DFT-LDA gives a (11-20)-oriented surface of Mg2YCu2Ge2 in R-3m, no. 166 (film thickness 8.4 Å) a mean density of states in a window of roughly ±0.2 eV centred on EF of 0.272 states/eV per atom. r2SCAN meta-GGA gives platinum at the palladium position in Nb6VPd in I4/mmm, no. 139 (1 of 4 replaced) a cell parameter a of 4.604 angstrom, a c of 12.90 angstrom, an average of the 8 shortest interatomic distances from the doping site of 2.800 angstrom and a relative variation of the volume per atom of -0.011 %. r2SCAN meta-GGA predicts that SrCa6Mg2 in P4/mmm, no. 123 has a mean density of states in a window of roughly ±0.4 eV centred on EF of 1.018 states/eV per atom. HSE12s+SOC gives Hf4Bi3Sb5 in Fmm2, no. 42 (remark: doubtful) a mean density of states in a window of roughly ±0.4 eV centred on EF of 0.294 states/eV per atom. AM05 gives CaLaGeSn in C2, no. 5 a computed VBM–CBM gap of 0.0 eV. DFT (PBEsol) predicts that a (10-10)-oriented surface of delta-Pd2Al3 (film thickness 7.3 Å) has an electron work function of 4.6 eV. r2SCAN+SOC predicts that V3W5 in P4/mmm, no. 123 has a computed VBM–CBM gap of 0.0 eV. HSE06 hybrid DFT gives a (11-20)-oriented surface of SrAu3 in R-3m, no. 166 (film thickness 9.3 Å) a computed VBM–CBM gap of 0.0 eV. DFT (PBEsol) gives a neutral phosphorus monovacancy (site 3 of 4) in ordered AlP0.8As0.2 in Cm, no. 8 (simulation box of 50 atoms) a computed max. energy gap near EF of 1.140 eV and a computed electronic gap between occupied and empty levels of 0.000 eV. r2SCAN+D3(BJ) gives an atomically thin sheet of CuAsO2 in P-1, no. 2 (3-layer slab) an energy of cleavage of 0.5 J/m^2. vdW-DF3-opt1 predicts that SrPdCuAsSb in P4/nmm, no. 129 (remark: doubtful: it includes the strain energy of another functional's geometry) has a formation enthalpy of -0.6 eV atom⁻¹. DFT (PBEsol) gives YPd2Sb in P63/mmc, no. 194 a formation enthalpy of -0.9 eV atom⁻¹.